Simulation summary

We ran r²SCAN with half a core hole on an O atom (neighbours Ga at 1.80 Å (which has 4 O), Zn at 1.95 Å (4 O), In at 2.08 Å (3 O); 1.72 Å from the defect) at an O vacancy (charge 0; the missing O was bonded to 3 In and 1 Ga; nearest metals In at 2.2 Å, Ga at 2.2 Å, In at 2.4 Å, In at 2.8 Å and In at 3.0 Å) in amorphous InGaZnO4 of low density (5.53 g/cm³) (remark: such values missed their lab check; a learned potential made the glass) and found that its O K-edge NEXAFS onset shift referenced to the same atom without the defect is 0.69 eV and its defect-induced shift of the same atom's O K-edge absorption centroid is 0.10 eV.